Na6CdSn2 [No. 12], -2% biaxial strain in the (100) plane
functional: PET-MAD-S 1.6 (machine-learned potential)
V/N: 28.0 Å³ per atom

ordered PbS0.25Se0.75 [No. 65]
functional: PET-OMAD-S (machine-learned potential)
shear modulus (VRH average): 22.91 GPa
Young's modulus E in the Hill approximation: 59.40 GPa
Poisson's ratio ν_H in the Hill approximation: 0.296
isotropic aggregate V_P: 3.105 km/s
shear sound speed (polycrystalline): 1.671 km/s
Debye temperature derived from elastic moduli: 183.4 K

LuSiO [No. 166]
functional: hybrid DFT (HSE06)
frequency of the lowest Γ-point optical mode (negative values denote imaginary frequencies): 95.51 1/cm

cubic perovskite BaVO3, -3% uniaxial strain along [111]
functional: DFT-LDA
density of electronic states g(E) within roughly 0.2 eV on either side of the Fermi level: 0.324 states/eV per atom

Cd3HgZnS5 [No. 160]
functional: SevenNet-0 (machine-learned potential)
shear modulus (VRH average): 15.38 GPa
Young's modulus E in the Hill approximation: 42.18 GPa
elastic modulus C11: 78.79 GPa
elastic modulus C12: 43.94 GPa
elastic modulus C13: 38.44 GPa
elastic modulus C33: 92.95 GPa

potassium oxopentachloromolybdate(V) (K2MoOCl5) [No. 107]
functional: LAK
remark: doubtful: it includes the strain energy of another functional's geometry
E_f: -1.89 eV per atom

Sr2Mg2ZnHg3Si4 [No. 1]
functional: hybrid DFT (HSE06)
density of electronic states g(E) within roughly 0.4 eV on either side of the Fermi level: 0.126 states/eV per atom

In7N3Sb2As2 [P1]
functional: LAK
reflectance at 589 nm: 36.02 %
index of refraction n for 589 nm light: 3.564
imaginary refractive index (589 nm): 1.205
index of refraction n for 193 nm light: 1.566
imaginary refractive index (193 nm): 2.067

W2Mo2CrC5 [No. 6], Amm2 order with 0% unlike pairs
functional: DFT (PBEsol)
density of electronic states g(E) within roughly 0.4 eV on either side of the Fermi level: 0.230 states/eV per atom
energy relative to the Amm2 ordering with 25% unlike pairs: 0.805 meV atom⁻¹

UPd2Si2 [No. 139], +3.6% biaxial strain in the (001) plane
functional: DFT (PBEsol)
out-of-plane strain normal to (001): -3.770 %

TaFeN4 [No. 18]
functional: hybrid DFT (HSE06)
density of electronic states g(E) within roughly 0.4 eV on either side of the Fermi level: 0.301 states/eV per atom

HfPd9Si2 [No. 123]
functional: DFT (r2SCAN)
E_f: -0.55 eV per atom